Calculated properties

Calculations on the reaction Si-O + HF → Si-F + H-O of one molecule with one Si-O bond in glassy Si₄O₅N₂ (site-averaged over 3 representative bonds) with PBE0-D3(BJ) on r2SCAN+rVV10 geometries (remark: the same calculation in r2SCAN+rVV10 missed its lab check on reaction energies; a learned potential made the glass; at some sites the attacked bond doesn't fully break) yield a reaction energy relative to the gas-phase molecule and the pristine glass (negative = exothermic) of 0.44 eV.
Calculations on a Cu_In center in bixbyite In₂O₃ (charge -1, spin 1/2, on the In site with 6 O at a mean 2.19 Å, about C2 symmetry, nucleus: O with 3 In at 2.07 to 2.14 Å, 2.43 Å from the atom with the most spin, mean of 2 alike) with r2SCAN on HSE06 geometries (remark: the sign means little, as η is near 1) yield a ¹⁷O CQ of 2.39 MHz.
With ωB97X-D3(BJ), we obtain for the formation of Hf(SiH₂I)I₃ from HfI₄ and SiH₂ via gas-phase insertion (remark: the bond is only partly broken in the product) a Hf···I distance for the cleaved bond in the product of 2.91 Å, a MBO of the broken Hf–I bond in the product of 0.55, a d(Hf–Si) of the new bond in the product of 2.65 Å, a Mayer bond order between the newly bonded Hf and Si atoms in the product of 0.84, a d(Si–I) of the new bond in the product of 2.53 Å and a Mayer bond order between the newly bonded Si and I atoms in the product of 0.88.
With DD-PBE0, we obtain for the peroxide state of self-trapped holes (charge +2) in amorphous In-Ga oxide with cation ratio In:Ga = 1:5 (within a few angstroms of a valence-band-edge oxygen atom, originally with gallium neighbors at 1.84, 1.89 and 1.95 Å, Fermi energy at the conduction band edge, with respect to the perfect film) (remark: a learned potential made the glass; not checked against measurements, and a related check on crystals missed; one site in one model) a defect formation energy, q = +2 of 5.02 eV.
Calculations on a-InGaZnO (In:Ga:Zn = 2:3:1) with one O atom replaced by F (O site, originally CN = 3 with r(O–Ga) = 1.86, 1.87 Å and r(O–In) = 2.30 Å) with HISS (remark: a learned potential made the glass; not checked against measurements; one site in one model) yield an O-vacancy filling reaction energy vs. ½F₂ (q_empty = 0, q_filled = +1, EF at CBM, favorable below zero) of -4.40 eV and an O-vacancy filling reaction energy vs. ½F₂ (q_empty = +2, q_filled = +1, EF at CBM, favorable below zero) of -5.36 eV.
Calculations on a surface Ta atom (bonded to 5 N, and to N of the adsorbate; 0.1 Å below the adsorbate-free surface's top heavy atom) beside intact adsorbed N2O on distorted, bare (100) slab of cubic TaN (areal coverage of 0.65 per square nanometer) with r2SCAN ΔSCF on r2SCAN+rVV10 geometries (remark: its lab check passed, but had no case like this; the thin slab distorts; the surface is metastable, as it has a lower form; the slab is probably too thin, so it may be 0.4 eV off; at best metastable, as a reacted form is lower) yield a ΔBE(Ta 4f7/2) vs. the substrate peak of 0.30 eV, a ΔBE_initial(Ta 4f7/2) vs. substrate peak of 0.12 eV and a core-hole screening contribution to the Ta 4f7/2 BE shift relative to the substrate signal of 0.18 eV.
With HSE06 on r2SCAN geometries, we obtain for an O atom (bonded to 3 Ga and 1 Zn at 1.86 to 2.08 Å) in non-crystalline Ga-Zn oxide of metal composition Ga:Zn = 5:1 (quenched sample no. 2, free of defects) (remark: such values missed their lab check; a learned potential made the glass) a C_Q(¹⁷O) of -1.38 MHz.
With rev-vdW-DF2, we obtain for the reaction Ir(acac)3(g) + 45/4 O2(g) → Ir(s) + 9 CO2(g) + 6 CO(g) + 6 H2(g) + 9/2 H2O(g) (acac: acetylacetonate) (remark: this method missed its lab check, putting depositions too far uphill) an electronic reaction energy ΔEr of -37.49 eV, a reaction Gibbs energy at 200 °C with all gaseous species at partial pressures of 1 bar of -47.66 eV, a reaction Gibbs energy at 300 °C with all gaseous species at partial pressures of 1 bar of -49.49 eV and a reaction Gibbs energy at 400 °C with all gaseous species at partial pressures of 1 bar of -51.33 eV.
Calculations on the adsorbed product of the step EtSH → SEt* + H* (EtSH dissociates at a bond to H) on uncovered (0001) face of ruthenium (areal coverage of 0.99 per square nanometer) with r2SCAN on r2SCAN+rVV10 geometries (remark: the product may have lower forms) yield a work function with the adsorbate present of 4.12 eV.
With HSE06 on r2SCAN geometries, we obtain for a Zn atom (bonded to 4 O; 3.54 Å from the defect) at an O vacancy holding one H (charge -1; as H on metal; the missing O was bonded to 2 In and 2 Zn; nearest metals Zn at 1.8 Å, In at 2.0 Å, Zn at 2.3 Å, In at 2.7 Å and In at 3.7 Å) in amorphous indium gallium zinc oxide with an atomic ratio of In:Ga:Zn = 5:1:6 (remark: such values missed their lab check; a learned potential made the glass; it may ionize in a larger cell; metals trap two of the electrons, and in HSE06 such forms are almost never as stable as charge +1) a ⁶⁷Zn NMR quadrupolar coupling parameter C_Q of 13.7 MHz.
With r2SCAN, we obtain for one Rh interstitial in organosilicate glass (SiCOH) with one CH3 per Si (in the +2 charge state, mean over the most stable site of each cell) (remark: this method missed its lab check; the glass is a bond-switching model) a NN distance around Rh of 1.98 Å.
With r2SCAN+rVV10//rev-vdW-DF2, we obtain for CH3CH(CH3)NH2 adsorbed on Ni/Si-terminated NiSi(010) (axes b < a < c) (remark: the same calculation in rev-vdW-DF2 missed its lab check) an adsorption energy ΔE_ads (exothermic negative) of -1.77 eV and a formation energy w.r.t. CH₄(g) + NH₃(g) + H₂(g) of 0.57 eV.